DFT results

MgO in the B1 (NaCl) phase, (111) film clamped to the lattice of VN, space group R-3m, pseudocubic axes a ≤ b ≤ c, single domain at 0 K and fixed strain by DFT (PBEsol) (remark: not checked against measurements; r2SCAN+rVV10 misses the rise in permittivity seen in real (Be,Mg)O films) → out-of-plane dielectric constant between fields of ±1 MV/cm 8.81, out-of-plane induced polarization at 1 MV/cm 0.69 μC/cm², stored energy density U (E = 1 MV/cm, out of plane) 0.35 J/cm³
perovskite BaTiO3, (001) film at 0% biaxial strain, space group R3m, pseudocubic axes a ≤ b, single domain at 0 K and fixed strain by DFT-LDA (remark: the same calculation in r2SCAN+rVV10 missed its lab check; seems to include a switch that may be irreversible; the cell is polar, so this may be a frozen ferroelectric's response) → out-of-plane dielectric constant between fields of ±1 MV/cm 260, field-induced polarization perpendicular to the film at 1 MV/cm, for the stiffer field polarity 5.76 μC/cm², dielectric energy storage density under 1 MV/cm perpendicular to the film for the stiffer field sign 2.59 J/cm³